Calculated properties

Ta6InGa in Pm-3 was studied in r2SCAN, where its magnetization M equals 0.00 μ_B/atom.
Within r2SCAN, of the electrons alone, at long wavelengths, LuScW2N6 in Pc is found to have an optical birefringence of 0.181 and an optical index n of 3.491.
GaIrLa in I4_1md, #109 was studied in r2SCAN, where its volumetric mass density equals 9.85 g cm⁻³, its energy relative to competing phases equals 45 meV per atom, its cohesive energy per atom equals 5.44 eV per atom and its DOS at E_F equals 0.63 per eV per atom.
ilmenite-type SnTiO3 was studied in LDA, where its ΔH_f equals -2.63 eV per atom.
Cd3Rb2 in P-3, #147 was studied in r2SCAN+rVV10, where its magnetization M equals 0.00 μ_B/atom.
ZnBe2P2 in P-3m1, #164 was studied in PBEsol, where its ρ_el-ph (T = 300 K, lowest-resistivity direction) equals 32.73 μΩ-cm, its resistivity anisotropy ρ_max/ρ_min equals 1.20, its phonon-limited electrical resistivity at 77 K from the Ziman formula equals 4.27 μΩ-cm, its temperature coefficient of resistivity (TCR) due to electron-phonon scattering at 300 K equals 0.41 % per K, its Drude relaxation time at 300 K equals 13.3 fs and its plasma frequency (PBEsol) equals 3.26 eV.
Rb2CuIrF6 in Fm-3m was studied in r2SCAN+rVV10, where its volumetric mass density equals 6.20 g cm⁻³, its energy relative to competing phases equals 155 meV per atom and its cohesive energy per atom equals 4.04 eV per atom.
Within r2SCAN, SnNiSc in Pnma, #62 is found to have a lowest principal value of ρ_e-ph at 300 K from the r2SCAN functional of 22.90 μΩ-cm, a resistivity anisotropy ρ_max/ρ_min (r2SCAN) of 1.8, a phonon-limited resistivity at 77 K from the Ziman formula (r2SCAN) of 5.69 μΩ-cm, a phonon-limited (1/ρ)(dρ/dT) at T = 300 K from r2SCAN of 0.355 % per K, a Drude relaxation time at 300 K (r2SCAN) of 11.8 fs and a r2SCAN plasma frequency of 3.61 eV.
CeBaN2 in P6_3/mmc, #194 was studied in r2SCAN, where its minimum direct band gap in r2SCAN (starting point of the model) equals 1.18 eV.
AgCrTiS4 in P2/m was studied in r2SCAN+rVV10, where its atomic volume equals 18.7 Å³ per atom.
Sb2Se2S in P2_1/m, #11 was studied in r2SCAN (remark: without LO-TO splitting), where its highest phonon wavenumber at q = 0 (without LO–TO splitting) equals 332 cm-1.
Within HSE06+D3, AgHg2GaTe4 in Pm is found to have a magnetization M of 0.00 μ_B/atom.